Calculated properties

## adsorbate-free Si(001)-2×1 with SB steps in the rebonded configuration, reaction AsH3(g) → AsH2* + H* (dissociative adsorption) at two neighbouring rebonded atoms at a step's foot (bare Si and bare Si), 4.73 nm² cell
rev-vdW-DF2//r2SCAN+rVV10 results
remark: r2SCAN+rVV10 missed its lab check on barriers; a structure isn't fully relaxed; its electronic state is in doubt; the steps were kept buckled, though a level form with spins is lower in some methods
reverse reaction barrier: 2.07 eV

## α-quartz SiO2(0001) with 9.7 geminal silanols per nm², etch step (*O)SiF3 + PF5(g) → *OPF4 + SiF4(g) (PF5 breaking the last Si-O back bond; once the site has reacted with 1 HF), 1.44 nm² cell
rev-vdW-DF2//r2SCAN+rVV10 results
remark: r2SCAN+rVV10 missed its lab check on barriers; other bonds change too; the saddle covers only part of the step
E(TS) − E(adsorbed products): 1.05 eV